Computed values

| formula | symmetry | theory | remark | largest atomic moment [μB] | magnetisation [T] | size of the spin polarisation at Fermi level [%] |
|---|---|---|---|---|---|---|
| SrCaCuSi | R3m | r2SCAN+rVV10 | the magnetic order is undecided | 0.04 | 0.05 | 19 |